Crystal, System, Method, Remark, Surface stress along the cell's 6.37 Å edge (positive if tensile) [N/m], Surface stress perpendicular to the cell's 6.37 Å edge (positive if tensile) [N/m], Magnitude of the shear surface stress along the cell's 6.37 Å edge [N/m]
a free-standing (0001) film of 4 cation layers cut from wurtzite (P63mc) GaN, "2×2 cell, with 1 × (N³⁻ added on the positive face and N³⁻ taken off on the negative face) per 35 Å² cell", r²SCAN+rVV10, not checked against measurements, -0.40, -0.40, 0.00